Calculated properties

Ar at the (10-12)[1-210] symmetric tilt grain boundary in hcp Ru, substituting on the most open Ru site, one solute atom per 0.69 nm²
functional: r²SCAN
remark: this method missed its lab check
ΔE_seg (bulk Ru substitutional reference, negative = exothermic segregation): -1.56 eV

m-HfO2, substitutional Ta impurity at the Hf site adjacent to a substitutional In impurity at the Hf site, charge +1, spin 1/2, about C1 symmetry, nucleus: O with 3 Hf at 2.03 to 2.16 Å, 2.74 Å from the atom with the most spin
functional: r²SCAN on HSE06 geometries
C_Q(¹⁷O): -1.59 MHz
Voronoi atomic spin population ρ: 0.084 electrons

LiTaO3 (R3c), LiNbO3-type phase, biaxial tension in (11-20), ε_xx = ε_yy, σ_zz = 0, z normal to the plane
functional: RPBE
mean in-plane Cauchy stress at a biaxial strain of 0.8%: 1.89 GPa
mean in-plane Cauchy stress at a biaxial strain of 2%: 4.39 GPa
mean in-plane Cauchy stress at a biaxial strain of 4%: 7.36 GPa
mean in-plane Cauchy stress at a biaxial strain of 6%: 8.70 GPa

amorphous In-Ga-Zn-O (In:Ga:Zn = 3:2:1), O atom (bonded to 3 In; 3.76 Å from the defect) at an O vacancy holding one H (charge -1; as H on metal; the missing O was bonded to 1 In, 2 Ga and 1 Zn; nearest metals Ga at 1.8 Å, In at 1.9 Å, Ga at 2.3 Å, Zn at 2.3 Å and Ga at 3.5 Å)
functional: r²SCAN
remark: not checked against measurements; a learned potential made the glass; metals trap two of the electrons, and in HSE06 such forms are almost never as stable as charge +1; without the cell's charged background, about 0.2 eV higher per unit of positive charge; with the core hole its sign may differ
O 1s XPS binding energy shift (initial-state approximation) referenced to the mean of all O sites in the defect-free film: -0.19 eV
O 1s binding energy shift in the initial-state approximation, relative to the same atom without the defect: -0.24 eV

CH3N adsorbed on Sc/Si-terminated ScSi(010) (axes c < a < b)
functional: RPBE//rev-vdW-DF2
remark: the same calculation in rev-vdW-DF2 missed its lab check
ΔE_f (vs. CH4(g), NH3(g), H2(g)): 1.30 eV

2H-MoS2, substitutional Ti impurity at the Mo site adjacent to a substitutional C impurity at the S site, 2H polytype, experimental lattice constants, charge state 0
functional: r²SCAN
remark: such values missed their lab check, which had only other elements
initial-state S 2p core-level binding energy shift relative to the pristine crystal for an atom 2.3 Å from the defect center: 0.57 eV
initial-state Mo 3d BE shift vs. the perfect crystal (avg. of 2 atoms, 2.4 Å from defect center): -0.24 eV
initial-state S 2p BE shift vs. the perfect crystal (avg. of 2 atoms, 2.8 Å from defect center): -0.41 eV
initial-state S 2p BE shift vs. the perfect crystal (avg. of 2 atoms, 3.3 Å from defect center): -0.08 eV
initial-state Mo 3d core-level binding energy shift relative to the pristine crystal for an atom 3.5 Å from the defect center: -0.09 eV
initial-state S 2p BE shift vs. the perfect crystal (avg. of 2 atoms, 3.5 Å from defect center): -0.43 eV

CHCHCCCHCHC(ads) → CCHCHCC(ads) + C2H2(ads) on Ir(100)
functional: r²SCAN+rVV10//rev-vdW-DF2
remark: the same calculation in rev-vdW-DF2 missed its lab check
forward activation barrier from the adsorbed reactant: 1.39 eV

rutile SnO2 (P42/mnm), Ag on Sn's site, net spin 1 μB at charge 0 and 2 μB at charge -1
functional: DD-r²SCAN
remark: such values missed their lab check
vertical emission energy for radiative electron capture at charge state 0: 1.31 eV
vertical defect-to-conduction-band transition energy, initial charge -1: 3.07 eV
vertical photoluminescence energy for hole capture at charge -1: 0.92 eV
E_opt (vertical), hole photoionization to the valence band from charge 0: 2.68 eV

amorphous In-Ga-Zn-O (In:Ga:Zn = 1:4:1), metal with the most spin at an O vacancy holding one H (charge 0; with one electron trapped on metals)
functional: r²SCAN
remark: not checked against measurements; a learned potential made the glass; this method's Ga and In couplings were 30 to 70% too small in two measured radicals; the isotropic part lacks core polarization; such forms are almost never the stable ones; most sites may ionize in a larger cell; some sites aren't minima in HSE06
isotropic part of the ¹¹⁵In hyperfine tensor, mean over 4 sites where that is In: 6030 MHz
Fermi-contact term of the ¹¹⁵In hyperfine interaction (lowest value among 4 sites where that atom is In): 5017 MHz
maximum ¹¹⁵In a_iso across the 4 sites where that metal is indium: 7262 MHz
1σ scatter of the ¹¹⁵In Fermi contact term A_iso across 4 sites where that is In: 965 MHz

the second transition state in the aqueous cleavage of the Sc-O bond of Sc(OH)2(H2O)-OSi(OH)3 (a cluster model of a silicate of Sc) by H2O2 (keeping its O-O bond), 3 further explicit waters, etchant at 1 mol/L, a path on which the metal first binds the new group; at this point: 2 H transfers
functional: B3LYP-D4/C-PCM
d(Sc–O) for the bond to the leaving group: 2.051 Å
abs(ν_imag): 1209 cm-1

oxygen-vacancy–hydrogen complex near the interface of an amorphous Al2O3 film on amorphous SiO2, within non-crystalline SiO2, 1.7 Å from interface no. 1
functional: r²SCAN
remark: one site in one model; one charge is only metastable; the same calculation in HSE06 missed its lab check
ε(+1/0) − E_VBM, a-Al2O3: 4.94 eV

amorphous SiO2 surface carrying 4.1 × 10¹⁴ OH/cm², band of the rock of CH3 bonded to Si (the highest in wavenumber of 3 such; 2 modes per cell) at the reacting site after the step O-H* + SiMe3(OMe) → O-SiMe2(OMe)* + CH4, cell area 1.5 nm²
functional: rev-vdW-DF2
remark: not checked against measurements; one small patch, and a learned potential made the glass; the product may have lower forms
absolute IR intensity A per cell (E-field perpendicular to the surface): 47 km/mol